DFT results

Na2Pd3Pb2 (space group R-3m) / r²SCAN / states at Fermi level with spin-orbit coupling: 0.36 per eV per atom
Ag5Al7 (space group Amm2) / r²SCAN / bulk modulus: 99 GPa